DFT results

| crystal | system | theory | remark | shortest bond length Ir-Ir [Å] | longest bond length Ir-Ir [Å] | bond length Ir-C (to the adsorbate) [Å] |
|---|---|---|---|---|---|---|
| clean (111) surface of iridium | surface Ir atom (bonded to 9 Ir, and to C of the adsorbate; 0.1 Å above the adsorbate-free surface's top heavy atom) beside the adsorbed product of the step GaMe3 → GaMe2* + Me*, coverage 0.98 per nm² | r2SCAN+rVV10 | the product may have lower forms | 2.71 | 2.77 | 2.11 |